Computed values

(2×1)-reconstructed Si(100) surface with each dimer atom capped by a single H, band of the symmetric Al-C stretch of CH3 bonded to Al (one mode per cell) at the reacting site after the step Si-H* + AlMe3 → Si-AlMe2* + CH4, lateral cell size 1.2 nm²; rev-vdW-DF2 (remark: the product may have lower forms); average interatomic distance in the bonds that stretch: 1.964 Å
($\bar{1}$11) facet of monoclinic HfO$_{2}$ hydroxylated to 2.3 terminal and 2.3 bridging OH sites per nm², band of the antisymmetric Hf-O stretch of O bonded to three Hf and Mo (one mode per cell) at the reacting site after the step O-MoO2Cl* + H2O → O-MoO2(OH)* + HCl (earlier: MoO2Cl2 binds at O-H and loses Cl as HCl), lateral cell size 1.3 nm²; rev-vdW-DF2 (remark: the product may have lower forms); average interatomic distance in the bonds that stretch: 2.217 Å
a-InGaZnO$_{4}$ surface at a coverage of 6.9 OH/nm², band of the Ga-O stretch of O bonded to Al, Ga and In (mixed with the Al-O stretch of O bonded to Al, Ga and In; skeletal bend at In bonded to five O; one mode per cell) at the reacting site after the step O-H* + AlMe3 → O-AlMe2* + CH4, lateral cell size 1.2 nm²; rev-vdW-DF2 (remark: one small patch, and a learned potential made the glass; the product may have lower forms); average interatomic distance in the bonds that stretch: 1.828 Å
(0001)-oriented α-Al$_{2}$O$_{3}$ with a hydroxylated surface (15.3 bridging OH sites/nm²), band of the O-H stretch of weakly hydrogen-bonded OH bonded to two Al (the highest in wavenumber of 3 such; 2 modes per cell) at the reacting site after the step Ru(dmbd)(CO)3 → Ru(dmbd)(CO)2* + CO (dmbd = 2,3-dimethylbutadiene), lateral cell size 1.4 nm²; rev-vdW-DF2 (remark: the product may have lower forms); average interatomic distance in the bonds that stretch: 0.968 Å
bare W(110), band of the C-C stretch of CH2 bonded to C and Ru (mixed with the C-C stretch of CH3 bonded to C; one mode per cell) at the reacting site after the step Ru(dmbd)(CO)3 → Ru(dmbd)(CO)2* + CO* (dmbd = 2,3-dimethylbutadiene), 1.1 nm² cell; r2SCAN+rVV10 (remark: the product may have lower forms); average interatomic distance in the bonds that stretch: 1.423 Å; Cartesian spring constant between the bonded atoms along the internuclear axis: 29.0 eV/Å²; relative weight of the specified vibration in the band: 48 %
bare Ni(111) surface, band of the Mo-Cl stretch of Cl bonded to Mo (one mode per cell) at the reacting site after the step MoO2Cl2 → MoO2Cl* + Cl*, lateral cell size 0.8 nm²; r2SCAN+rVV10 (remark: the product may have lower forms); average interatomic distance in the bonds that stretch: 2.269 Å; Cartesian spring constant between the bonded atoms along the internuclear axis: 14.1 eV/Å²
α-cristobalite SiO$_{2}$(101) slab bearing 4.9 single silanols (≡Si-OH) per square nanometer of surface, band of the O-H stretch of OH bonded to Si (one mode per cell) at the reacting site after the step O-SiMe3* + MoO2Cl2 → O-MoO2Cl* + SiMe3Cl (earlier: SiMe3(NMe2) binds at O-H and loses NMe2 as HNMe2), lateral cell size 1.6 nm²; DFT-PBEsol (remark: the product may have lower forms); average interatomic distance in the bonds that stretch: 0.970 Å
Ru(0001), with a quarter layer of O in hcp hollows (2×2), band of the symmetric Si-C stretch of CH3 bonded to Si (one mode per cell) at the reacting site after the step SiMe3(NMe2) → SiMe3* + NMe2*, 1.0 nm² cell; DFT-PBEsol (remark: the product may have lower forms); average interatomic distance in the bonds that stretch: 1.864 Å
H-covered In0.5Ga0.5P(001)-2×2, band of the P-Zn stretch of Zn bonded to C and P (mixed with the motion of the slab's own bonds; one mode per cell) at the reacting site after the step Zn(CH3)2(g) + H* → ZnCH3* + CH4(g) (at a surface P atom; with one H on each dimer), 1.3 nm² cell; r2SCAN+rVV10 (remark: the product may have lower forms); average interatomic distance in the bonds that stretch: 2.251 Å; Cartesian spring constant between the bonded atoms along the internuclear axis: 9.3 eV/Å²; relative weight of the specified vibration in the band: 63 %
β-Si3N4(0001) with 6.0 NH2 and 6.0 NH per nm², band of the N-C stretch of CH2 bonded to C and N (mixed with the N-C stretch of CH3 bonded to N; the higher in wavenumber of 2 such; 3 modes per cell) at the reacting site after the step N-H* + Hf(NEtMe)4 → N-Hf(NEtMe)3* + HNEtMe, 1.5 nm² cell; r2SCAN+rVV10 (remark: the product may have lower forms); average interatomic distance in the bonds that stretch: 1.452 Å; Cartesian spring constant between the bonded atoms along the internuclear axis: 18.4 eV/Å²; relative weight of the specified vibration in the band: 31 %
bare Mo(110) surface, band of the symmetric W-C stretch of C bonded to O and W (mixed with the skeletal bend at C bonded to O and W; one mode per cell) at the reacting site after the step W(CO)6 → W(CO)5* + CO*, lateral cell size 1.1 nm²; r2SCAN+rVV10 (remark: the product may have lower forms); average interatomic distance in the bonds that stretch: 2.035 Å; Cartesian spring constant between the bonded atoms along the internuclear axis: 8.1 eV/Å²; relative weight of the specified vibration in the band: 36 %
uncovered AlN(10$\bar{1}$0), band of the antisymmetric Al-N stretch of N bonded to three Al and Hf (the 3rd highest in wavenumber of 3 such; one mode per cell) at the reacting site after the step Hf(NMe2)4 → Hf(NMe2)3* + NMe2*, lateral cell size 0.9 nm²; r2SCAN+rVV10 (remark: the product may have lower forms); average interatomic distance in the bonds that stretch: 1.915 Å; Cartesian spring constant between the bonded atoms along the internuclear axis: 7.4 eV/Å²
(10$\bar{1}$0) face of GaN whose topmost Ga atoms each carry one NH$_{2}$ and whose topmost N atoms each carry one H, band of the Ga-N stretch of NH2 bonded to Ga (2 modes per cell) at the reacting site after the step N-H* + HfCl4 → N-HfCl3* + HCl, lateral cell size 1.0 nm²; r2SCAN+rVV10 (remark: the product may have lower forms); average interatomic distance in the bonds that stretch: 1.877 Å; Cartesian spring constant between the bonded atoms along the internuclear axis: 14.4 eV/Å²
bare Ta(110) surface, band of the symmetric Ta-C stretch of CH bonded to two C and two Ta (mixed with the skeletal bend at CH bonded to two C and two Ta; the higher in wavenumber of 2 such; one mode per cell) at the reacting site after the step RuCp2 → Ru(C5H5)* + C5H5*, lateral cell size 1.2 nm²; r2SCAN+rVV10 (remark: the product may have lower forms); average interatomic distance in the bonds that stretch: 2.366 Å; Cartesian spring constant between the bonded atoms along the internuclear axis: 4.0 eV/Å²; relative weight of the specified vibration in the band: 52 %
Ge(100)-(2×1), with one SH and one H on each dimer, and every SH on the same side of the row, band of the Ge-S stretch of SH bonded to Ge and Hf (one mode per cell) at the reacting site after the step S-H* + HfCl4 → S-HfCl3* + HCl, 1.3 nm² cell; r2SCAN+rVV10 (remark: the product may have lower forms); average interatomic distance in the bonds that stretch: 2.333 Å; Cartesian spring constant between the bonded atoms along the internuclear axis: 6.7 eV/Å²
hydroxylated monoclinic ZrO2(001), with 7.5 bridging OH per nm², band of the Hf-Cl stretch of Cl bonded to Hf (2 modes per cell) at the reacting site after the step O-H* + HfCl4 → O-HfCl3* + HCl, 1.1 nm² cell; rev-vdW-DF2 (remark: the product may have lower forms); average interatomic distance in the bonds that stretch: 2.401 Å
TiN(111) slab with a full monolayer of NH at the lattice sites of the next N layer, band of the N-H stretch of NH bonded to three Ti (7 modes per cell) at the reacting site before the step N-H* + MoO2Cl2 → N-MoO2Cl* + HCl, lateral cell size 0.9 nm²; DFT-PBEsol (remark: an idealized termination); average interatomic distance in the bonds that stretch: 1.024 Å
bare Al(111) surface, band of the C-H stretch of CH3 bonded to N (the lower in wavenumber of 2 such; one mode per cell) at the reacting site after the step SiMe3(NMe2) → SiMe3* + NMe2*, lateral cell size 1.1 nm²; r2SCAN+rVV10 (remark: the product may have lower forms); average interatomic distance in the bonds that stretch: 1.104 Å; Cartesian spring constant between the bonded atoms along the internuclear axis: 26.5 eV/Å²
bare Co(0001) surface, band of the Mo-Cl stretch of Cl bonded to two Co and Mo (one mode per cell) at the reacting site after the step MoCl5 → MoCl4* + Cl*, lateral cell size 0.8 nm²; DFT-PBEsol (remark: the product may have lower forms); average interatomic distance in the bonds that stretch: 2.389 Å
hydroxylated h-La$_{2}$O$_{3}$(0001) (10.0 OH nm⁻²), band of the O-H stretch of hydrogen-bonded OH bonded to two La and Mo (one mode per cell) at the reacting site after the step O-H* + MoO2Cl2 → O-MoO2Cl* + HCl, lateral cell size 1.2 nm²; DFT-PBEsol (remark: one of several forms of this termination; the product may have lower forms); average interatomic distance in the bonds that stretch: 0.998 Å